DFT results

sapphire (aluminum(III) oxide), complex formed by a F-on-O substitution and a Zn-on-Al substitution, charge +1, spin 1/2, about C1 symmetry, nucleus: O with 3 Al at 1.88 to 1.89 Å and 1 Zn at 2.17 Å, 2.57 Å from the atom with the most spin; r²SCAN on HSE06 geometries; quadrupole coupling eQVzz/h of ¹⁷O: 2.73 MHz; net spin on the atom (in its Voronoi cell): 0.065 electrons
HfO2 (space group Pca21), F on O's site next to Si on Hf's site, charge 0, spin 1/2, on the O site with 3 Hf at a mean 2.10 Å, about C1 symmetry, nucleus: O with 3 Hf at 2.09 to 2.16 Å, 2.51 Å from the atom with the most spin; r²SCAN on HSE06 geometries (remark: this charge is never the stable one; the electron may be partly the host's own); quadrupole coupling eQVzz/h of ¹⁷O: 1.40 MHz; net spin on the atom (in its Voronoi cell): 0.044 electrons
monoclinic ZrO2 (space group P21/c), Co on Zr's site, charge +1, spin 2, about C1 symmetry, nucleus: O with 1 Co at 1.92 Å and 2 Zr at 2.08 to 2.09 Å, 1.92 Å from the atom with the most spin; r²SCAN on HSE06 geometries (remark: a lower, rearranged state exists; the ground state is unsure); quadrupole coupling eQVzz/h of ¹⁷O: -6.29 MHz; net spin on the atom (in its Voronoi cell): -0.062 electrons